With PBEsol, we obtain for an atomically thin sheet of monoclinic ReOF₂ [C2/m, monoclinic] (2 layers thick) a density of states within about 0.2 eV of the Fermi level of 0.198 states/eV per atom.
Calculations on a (010)-oriented film of MgZrNi₂ (ca. 10 Å thick, in the ordered crystal's own setting, outermost Mg sites occupied by Zn) with BEEF-vdW yield a density of states within about 0.2 eV of the Fermi level of 0.802 states/eV per atom.
With rev-vdW-DF2, we obtain for NbW2S4Te2 [Cm] a density of states within about 0.2 eV of the Fermi level of 0.386 states/eV per atom.
Calculations on the (10-10) facet of hexagonal WB₄ [P6₃/mmc, hexagonal] (film thickness 10.2 Å) with PBEsol yield a density of states within about 0.2 eV of the Fermi level of 0.237 states/eV per atom.
With vdW-DF-cx, we obtain for the (100) facet of orthorhombic Ca₂Pd₂Cu [Fdd2, orthorhombic] (film thickness 7.2 Å) a density of states within about 0.2 eV of the Fermi level of 0.414 states/eV per atom.
With PBEsol, we obtain for the (10-11) facet of rhombohedral Ti₇Cr₆ [R-3m, rhombohedral] (film thickness 8.2 Å) a density of states within about 0.2 eV of the Fermi level of 1.276 states/eV per atom.
Calculations on the (101) facet of tetragonal Nb₂Rh [I4/mcm, tetragonal] (film thickness 4.0 Å) with vdW-DF-C09 yield a density of states within about 0.2 eV of the Fermi level of 1.211 states/eV per atom.
Calculations on the (100) facet of tetragonal SrCo₂Ga₂ [P4/nmm, tetragonal] (film thickness 4.2 Å) with optB88-vdW yield a density of states within about 0.2 eV of the Fermi level of 0.812 states/eV per atom, a spin polarisation near the Fermi level of -12.23 % and a largest spin moment on one atom of 1.239 μB.
Calculations on the (010) surface of PdGaF6 [P-1] (11.2 Å film) with r2SCAN+SOC yield a density of states within about 0.2 eV of the Fermi level of 0.471 states/eV per atom.
With HSE06+D3(BJ), we obtain for a sheet of KOsOBr4 [C2/m] (1 layer) (remark: doubtful) a density of states within about 0.2 eV of the Fermi level of 0.244 states/eV per atom and a largest spin moment on one atom of 0.164 μB.
With LDA, we obtain for the (101) facet of tetragonal ZrTaC₂ [P4/nmm, tetragonal] (film thickness 9.1 Å) a density of states within about 0.2 eV of the Fermi level of 0.255 states/eV per atom.
Calculations on the (100) facet of tetragonal MoNi₂Si₂ [P4/mbm, tetragonal] (film thickness 10.1 Å) with PBEsol yield a density of states within about 0.2 eV of the Fermi level of 0.636 states/eV per atom.
With r²SCAN, we obtain for a (001)-oriented film of Ti₂Rh₃ (approx. thickness 8 Å, Ir instead of the outermost Rh) a density of states within about 0.2 eV of the Fermi level of 0.943 states/eV per atom.
With r2SCAN+SOC, we obtain for AgInBi [F-43m] (remark: doubtful) a density of states within about 0.2 eV of the Fermi level of 0.509 states/eV per atom and a mean Fermi velocity of 8.154 10⁵ m/s.
With LDA, we obtain for a (100)-oriented film of AuIn₃ (approx. thickness 10 Å, Ag instead of the outermost In) (remark: doubtful: the cells may differ in a second way, such as a distortion that only some of them made, so their differences needn't come from the stated change) a density of states within about 0.2 eV of the Fermi level of 0.505 states/eV per atom.
With HSE12s, we obtain for the (11-20) surface of Hf2Ni3CuAl2 [P3m1] (4.1 Å film) a density of states within about 0.2 eV of the Fermi level of 0.592 states/eV per atom.
With r2SCAN+D3(BJ)+SOC, we obtain for NbIrIn [P-62m] a density of states within about 0.2 eV of the Fermi level of 0.413 states/eV per atom.
With PBEsol, we obtain for the (100) facet of ThCr2Si2-type TbIr₂Si₂ (film thickness 8.1 Å) a density of states within about 0.2 eV of the Fermi level of 1.803 states/eV per atom, a spin polarisation near the Fermi level of -65.85 % and a largest spin moment on one atom of 5.869 μB.
Calculations on a (010)-oriented film of Pt₅In (approx. thickness 12 Å, Ag instead of the outermost Pt) with HSE06 yield a density of states within about 0.2 eV of the Fermi level of 0.410 states/eV per atom.
With optB88-vdW, we obtain for hexagonal LuCuSi [P6₃/mmc, hexagonal] a density of states within about 0.2 eV of the Fermi level of 0.359 states/eV per atom.
Calculations on a (110)-oriented film of TaCuZn₂ (approx. thickness 8 Å, Au instead of the outermost Cu) with HSE06 yield a density of states within about 0.2 eV of the Fermi level of 0.217 states/eV per atom.
Calculations on the (100) facet of tetragonal MgGa₂Al₂ [I4/mmm, tetragonal] (film thickness 4.1 Å) with r²SCAN (remark: doubtful) yield a density of states within about 0.2 eV of the Fermi level of 0.342 states/eV per atom.
Calculations on a (001) film of WCr (about 12 Å thick, with V for the outermost W) with r²SCAN (remark: doubtful) yield a density of states within about 0.2 eV of the Fermi level of 0.571 states/eV per atom, a spin polarisation near the Fermi level of 58.47 % and a largest spin moment on one atom of 2.343 μB.
With PBEsol, we obtain for a (100)-oriented film of Ta₄N₅ (approx. thickness 14 Å, C instead of the outermost N) a density of states within about 0.2 eV of the Fermi level of 0.298 states/eV per atom.
Calculations on the (110) facet of tetragonal Mg₃La₄Ge [P4/mmm, tetragonal] (film thickness 11.1 Å) with PBEsol yield a density of states within about 0.2 eV of the Fermi level of 0.939 states/eV per atom.
With PBEsol, we obtain for the (100) facet of monoclinic Ti₂TaAl₉ [C2/m, monoclinic] (film thickness 13.7 Å) a density of states within about 0.2 eV of the Fermi level of 0.572 states/eV per atom.
Calculations on the (11-20) facet of trigonal HfZrCN [P3m1, trigonal] (film thickness 4.8 Å) with HSE06 yield a density of states within about 0.2 eV of the Fermi level of 0.435 states/eV per atom.
With r²SCAN, we obtain for the (100) surface of MgNi2P2 [I4/mmm] (5.7 Å film) a density of states within about 0.2 eV of the Fermi level of 0.423 states/eV per atom.
With PBEsol, we obtain for the (100) facet of tetragonal LaRuFeSi₂ [I-4m2, tetragonal] (film thickness 4.1 Å) a density of states within about 0.2 eV of the Fermi level of 0.733 states/eV per atom, a spin polarisation near the Fermi level of -26.68 % and a largest spin moment on one atom of 1.541 μB.
Calculations on tetragonal Ti₃Ni₂ [P4/mmm, tetragonal] with PBEsol yield a density of states within about 0.2 eV of the Fermi level of 1.236 states/eV per atom.
With HSE06, we obtain for the (11-20) surface of Mg4IrPtAl2 [P-6m2] (6.5 Å film) (remark: doubtful) a density of states within about 0.2 eV of the Fermi level of 0.402 states/eV per atom.
With r2SCAN+rVV10, we obtain for the (110) surface of Nb8Ni [I4/mmm] (6.8 Å film) a density of states within about 0.2 eV of the Fermi level of 1.151 states/eV per atom.